Simulation summary

With DFT (r2SCAN), we obtain for La2Pd2Pb (P4/mbm) a bare plasma frequency ωpl of 3.60 eV, a vF,rms of 4.96 ×10⁵ m/s, a figure of merit ρ0λ of 20.2 ×10⁻¹⁶ Ω m², a minimum unscreened plasma frequency of 3.26 eV, an ωp,max of 4.19 eV and a ρ0λ along the best axis of 17.8 ×10⁻¹⁶ Ω m².